1. elementary step SiHCl₃* → SiHCl₂* + Cl* on the F-precovered (5.1 per nm²) Si-terminated PtSi(011) surface, axes b < a < c, periodic surface cell of 1.58 square nanometres: RPBE//rev-vdW-DF2 (remark: the surface itself rearranges; the layer rearranges into a higher form than its reference, and a lower one may exist) reverse activation barrier from the separately adsorbed products 1.72 eV
2. low-density a-InGaZnO₄ model with ρ = 5.53 g·cm⁻³, In atom (neighbours O at 2.09, 2.10, 2.23 and 2.31 Å; nearest metal In at 3.10 Å; 1.72 Å from the defect) with the most spin in its sphere at an O vacancy holding one H (charge 0; as H on metal; the missing O was bonded to 2 In and 1 Ga; nearest metals In at 1.7 Å, In at 2.1 Å, Ga at 2.9 Å, Zn at 3.0 Å and Ga at 3.1 Å): HSE06 on r2SCAN geometries (remark: not checked against measurements; a learned potential made the glass; it may ionize in a larger cell; this method's Ga and In couplings were 30 to 70% too small in two measured radicals; the isotropic part lacks core polarization; this form is never the stable one in HSE06) ¹¹⁵In hyperfine tensor average (Axx + Ayy + Azz)/3 4684 MHz, smallest-magnitude eigenvalue of the In-115 hyperfine matrix 4585 MHz, second-strongest principal hyperfine coupling to the indium-115 nucleus 4588 MHz, A_max(¹¹⁵In) (hyperfine principal value of largest magnitude) 4880 MHz
3. (100) surface of Si₀.₅Ge₀.₅ in the 2×1 reconstruction with one H at each end of every dimer, etch step (*GeH)(*Si)2SiH + F2(g) → (*GeH)(*Si)SiHF + *SiF (F2 breaking the Si-Si back bond), initial coordination shell of Si: H at 1.49 Å, two Si at 2.35 and 2.36 Å, Ge at 2.46 Å, rupture of the 2.36 Å bond, supercell area 1.22 nm²: r2SCAN+rVV10 (remark: its k-points omit Γ, so the gap may be too wide; one random arrangement of the alloy) calculated initial thin-slab band gap including surface states 1.68 eV, calculated Eg (thin slab with surface states, after the step, any gaseous product desorbed) 1.72 eV
4. polar orthorhombic (Pca21) Hf0.5Zr0.5O2 with Lu on 6.25% of the cation sites and compensating vacancies on 1.56% of the O sites, clamped to the polar phase's (111) plane at -2% biaxial strain, in its own lowest orientation, one quasi-random Hf15Zr15Lu2O63 cell: r2SCAN+rVV10 ECN(O) 3.4, mean bond distance of O to its bonded neighbours 2.125 Å
5. bilayer of PtSSe (S-Pt-Se from the bottom) on PtSSe (Se-Pt-S from the bottom) midway between AcB CaB and AcB AbC stacking, sites labeled bottom to top, uppercase for anions and lowercase for cations: rev-vdW-DF2 (remark: not checked against measurements; sensitive to the choice of valence shells) energy relative to AcB CaB stacking 29.23 meV per unit cell, vdW gap d_vdW (atomic plane to atomic plane) 2.834 Å
6. a-Ga₂O₃, O atom (bonded to 3 Ga at 1.84 to 2.13 Å) (the lower in coupling of 2 such), pristine structure from quench run 7: LAK on r2SCAN geometries (remark: such values missed their lab check; a learned potential made the glass; the sign means little, as η is near 1) ¹⁷O quadrupolar coupling constant C_Q -4.85 MHz
7. Ag substituting for W at the (112)[1-10] symmetric tilt grain boundary in C11b WSi2, most stable site, one solute atom per 0.82 nm²: DFT-r2SCAN shortest Ag-Si distance from the solute 2.59 Å, shortest Ag-W distance from the solute 3.40 Å, volume of the Voronoi polyhedron around the Ag solute 17.0 Å^3
8. single-layer SnS-type Ge₂STe with upper Ge/S and lower Ge/Te atoms, displacement rotated to the zigzag direction, cell fixed to the polar phase: r2SCAN+rVV10 (remark: not checked against measurements; the gap closes away from the polar form, so it's sensitive to the k-mesh) energy referenced to the polar state 400.15 meV per 4-atom cell
9. formation of NH₃ and AlCl(OH)₂(H₂O) from HCl and Al(OH)₂(NH₂)(H₂O) in aqueous solution, undissociated species, c = 1 mol/L, pure H2O as implicit solvent only: ωB97M-V/SMD//B3LYP-D4 (remark: checked against only a few measurements) Gibbs free energy of reaction at 25 °C -12.5 kJ/mol, reaction electronic energy -13.3 kJ/mol
10. In-Ga-Zn oxide (amorphous, 2:3:1 metal atomic ratio), In atom (neighbours O at 2.00, 2.04, 2.08 and 2.12 Å; nearest metal Zn at 2.93 Å; 2.39 Å from the defect) at an O vacancy (charge +2; the missing O was bonded to 3 In and 1 Ga; nearest metals In at 2.4 Å, In at 2.4 Å, In at 2.5 Å, Ga at 2.6 Å and Ga at 2.6 Å): DFT-r2SCAN (remark: not checked against measurements; a learned potential made the glass; includes a lasting rearrangement of the glass; without the cell's charged background, about 0.2 eV higher per unit of positive charge; with the core hole its sign may differ) initial-state In 1s core-level binding energy shift relative to the In average in the defect-free film 0.30 eV, defect-induced initial-state shift in the In 1s binding energy of the same atom 0.60 eV
11. wurtzite AlN, W_Al, charge +1, spin 1, about C3v symmetry, nucleus: N with 4 Al at 1.91 to 1.99 Å and 1 W at 2.72 Å, 2.72 Å from the atom with the most spin: DD-PBE0 on HSE06 geometries ¹⁴N isotropic hyperfine coupling constant -0.43 MHz, ¹⁴N anisotropic hyperfine constant b (A∥ = a + 2b) -0.10 MHz, ¹⁴N NQCC 0.99 MHz, N↑ − N↓ in the atom's Voronoi cell 0.010 electrons
12. cubic BN, diffusion of interstitial Si, path: the lowest for long-range travel, charge +2: DFT-r2SCAN (remark: a rival form or path lies close; not checked against measurements) activation energy for migration under hydrostatic strain, volume change -1.5% 4.486 eV, activation energy for migration under hydrostatic strain, volume change +1.5% 4.602 eV, Em at -2% biaxial (001) in-plane strain, most favourable orientation 4.660 eV, Em at +2% biaxial (001) in-plane strain, most favourable orientation 4.732 eV, migration energy at -1% strain under uniaxial stress along [110], most favorable orientation 4.499 eV, migration energy at +1% strain under uniaxial stress along [110], most favorable orientation 4.528 eV
13. TiSi₂ in Cmcm, orthorhombic, Osᵢ: RPBE on r2SCAN geometries (remark: not checked against measurements) solution energy of Os relative to bulk Os 1.41 eV
14. 3C-SiC in F-43m, Fe on C's site, charge +3, 3 unpaired electrons, Fe relaxed off the site, like an interstitial beside a vacancy, no free-carrier scattering, 1e20 defects/cm³, 300 K, relaxation-time approximation: HSE06 (partly with r2SCAN force constants) + T-matrix and Boltzmann transport (remark: the same calculation in r2SCAN missed its lab check on dopants that give free carriers; the defect's scattering is probably a little low; leaves out scattering by the defect's spin or reorientation; may not be converged in the phonon mesh; from a small supercell, whose images affect the defect strongly) upper cutoff frequency for 50% of the cumulative phonon thermal conductivity 1.9 THz, phonon MFP at 50% thermal conductivity accumulation 4000 nm
15. CHCHCCHCCH(ads) on Rh(100): r2SCAN+rVV10//rev-vdW-DF2 (remark: the same calculation in rev-vdW-DF2 missed its lab check) ΔEf [CH₄(g)/H₂(g) reference] 5.48 eV
16. In-Ga-Zn oxide (amorphous, 1:2:1 metal atomic ratio), 18 In atoms, pristine structure from quench run 6: r2SCAN with semicore states (remark: such values missed their lab check, which had only other elements; a learned potential made the glass) site-averaged absolute value of C_Q for ¹¹⁵In (all In sites) 236 MHz, magnitude of the ¹¹⁵In quadrupole coupling constant C_Q averaged over the 8 atoms with 5 O nearest neighbors 238 MHz, magnitude of the ¹¹⁵In quadrupole coupling constant C_Q averaged over the 9 atoms with 6 O nearest neighbors 238 MHz
17. NiSi₂ in Fm3̄m, cubic, vacancy-assisted Pt migration, occupying the Si lattice site, associated with a missing Si atom: RPBE on r2SCAN geometries (remark: the same calculation in r2SCAN missed its lab check; a lower, disordered structure isn't counted; may not be converged with the cell's size; an upper bound) Ea for diffusion at constant cv 1.74 eV
18. Ge-I, Oᵢ-Sb_Ge pair, at the measured lattice, charge +1, C1 symmetry, local vibrational mode: the highest of 2, an asymmetric Ge-O-Ge stretch: DFT-PBEsol harmonic mode frequency ω (64-site supercell, Brillouin zone sampled at one point) 782 cm⁻¹
19. Ag at an Ni site in a-Ni₅₀Ta₅₀, avg. over sites: RPBE on r2SCAN geometries (remark: not checked against measurements; a learned potential made the glass; only 2 sites gave a value) formation energy of the substitutional atom, bulk Ag and Ni references 1.76 eV
20. monoclinic ZrO₂, Y_Zr-C_O pair, charge +2, spin 1/2, on the O site with 3 Zr at a mean 2.09 Å, about C1 symmetry, nucleus: Zr with 6 O at 2.07 to 2.24 Å and 1 C at 2.31 Å, 2.31 Å from the atom with the most spin: PBEsol on HSE06 geometries (remark: the isotropic part lacks core polarization) Zr-91 spin-dipolar hyperfine constant A_dip (A∥ = A_iso + 2A_dip) -11.8 MHz
21. fcc Cu Σ3(111)[11̄0] symmetrical tilt grain boundary with La solute, solute swapped for a Cu atom 2.1 Å from the plane of the boundary, one per 0.66 nm² of boundary area: DFT-r2SCAN (remark: this method missed its lab check) E_seg relative to a substitutional site in bulk Cu (negative if bound) 0.16 eV
22. interstitial H near the orthorhombic Hf₀.₅Zr₀.₅O₂(100)/amorphous Al₂O₃ interface, within amorphous Al₂O₃, 0.1 Å off interface 1, attached to 1 O in charge state q = +1, to 2 Al in charge state q = -1: TASK (remark: one site in one model; shallow levels aren't counted; its depth differs with its charge) most stable charge state for EF at the valence band maximum of orthorhombic Hf₀.₅Zr₀.₅O₂ 1 e, preferred charge state with EF at the bottom of the conduction band of orthorhombic Hf₀.₅Zr₀.₅O₂ -1 e
23. oxygen vacancy near the interface of silicon (110) with SiO₂, 0.1 Å into the Si from interface 1, total charge 0, reaction: Si-Si + H2 → Si-H + H-Si: r2SCAN + harmonic transition-state theory (remark: one path at one site in one model; only H's modes are counted; no tunnelling; not checked against measurements) forward H/D kinetic isotope effect at 125 °C 1.9, forward H/D kinetic isotope effect at 400 °C 2.0, KIE (kH/kD) of the reverse reaction at 125 °C 2.2, KIE (kH/kD) of the reverse reaction at 400 °C 1.8
24. periodic bulk crystal of GaF₃ in R-3c, etch reaction GaF3(s) + 2 CH3CN(g) → GaF3(CH3CN)2(g): RPBE//r2SCAN+rVV10 (remark: only r2SCAN+rVV10 has a lab check's verdict) energy change of the overall reaction per etched atom 0.13 eV
25. indium zinc oxide (amorphous, 5 In per 1 Zn), In atom (bonded to 5 O; 3.22 Å from the defect) at interstitial H (charge -1; as H on metal; nearest metals In at 1.9 Å, In at 2.0 Å, In at 2.8 Å, Zn at 3.0 Å and In at 3.2 Å): HSE06 on r2SCAN geometries (remark: such values missed their lab check, which had only other elements; a learned potential made the glass; usually not the lowest form at this charge; includes a lasting rearrangement of the glass) C_Q(¹¹⁵In) -285 MHz
26. Zn adatom on Ru(0001) precovered with 15.7 Zn atoms per nm², periodic surface cell of 1.59 square nanometres: r2SCAN+rVV10//rev-vdW-DF2 (remark: the same calculation in rev-vdW-DF2 missed its lab check on clean surfaces) adsorption energy ΔE_ads (exothermic negative) -0.95 eV
27. the reaction AlH3(N(CH3)3)* → AlH3* + N(CH3)3* on Al-terminated γ-TiAl(110) precovered with 17.5 Al per nm², 1.37 nm² cell: harmonic transition-state theory on rev-vdW-DF2 (remark: this method missed its lab check on clean surfaces' barriers; may be too fast, as any rise to the separated fragments isn't counted) log10 kf(200 °C) in s⁻¹ 4.7, log10 kf(300 °C) in s⁻¹ 6.2, log10 kf(400 °C) in s⁻¹ 7.3, common logarithm of the reaction probability per molecule striking the surface from the gas at 300 °C -0.4
28. dissociation of adsorbed MoI₄ into adsorbed MoI₃ and I on Si-precovered Mo(110) (10.7 Si atoms per nm²), periodic surface cell of 1.12 square nanometres: optB88-vdW//rev-vdW-DF2 (remark: the same calculation in rev-vdW-DF2 missed its lab check on clean surfaces' barriers) ETS relative to the gas-phase reactant -2.91 eV
29. bixbyite In₂O₃ in Ia3̄, cubic, Se_O, q = +4, Se displaced from the lattice site on relaxation, similar to a vacancy–interstitial complex, without phonon–carrier scattering: HSE06 (partly with r2SCAN force constants) + T-matrix and Boltzmann transport (remark: the same calculation in r2SCAN missed its lab check on dopants that give free carriers; the defect's scattering is probably a little low) phonon thermal conductivity at 300 K and a defect density of 1 × 10¹⁷ cm⁻³ 12.7 W/(m·K), phononic thermal conductivity at 300 K with 1 × 10¹⁸ defects per cubic centimeter 12.5 W/(m·K), lattice thermal conductivity at 300 K for a defect concentration of 1 × 10¹⁹ cm⁻³ 10.7 W/(m·K), phononic thermal conductivity at 300 K with 1 × 10²⁰ defects per cubic centimeter 6.39 W/(m·K)
30. C in Fd3̄m, cubic, W_C, q = -1, 1 unpaired spin: DFT-r2SCAN (remark: rough, as its electronic state depends on the k-points; the force constants are rough) W–C bond-stretching force constant (4 nearest C neighbours) 34.8 eV/Å²
31. heavily carbon-doped BP (F-43m, 1.3×10²¹ dopant atoms/cm³ on 3.12% of the boron sites), without spin-orbit coupling, periodic arrangement of neutral dopant atoms, undoped bulk r2SCAN cell dimensions: DFT-r2SCAN (remark: not checked against measurements) ΔEV on doping (host-core aligned) -0.077 eV, valence-band-edge spectral weight after doping 98 %, C character at the top of the valence band 1.1 %, dopant-induced CB edge shift (host-core reference) -0.122 eV, retained spectral weight at the conduction band minimum (CBM) 94 %, percentage contribution of carbon to the conduction band minimum (CBM) 4.1 %
32. formation of GeH₃SiHCl₂ from SiH₂Cl₂ and GeH₂ via gas-phase insertion: ωB97X-D3(BJ) Hirshfeld charge on Si in the product 0.26 e, Hirshfeld charge on Ge in the product 0.18 e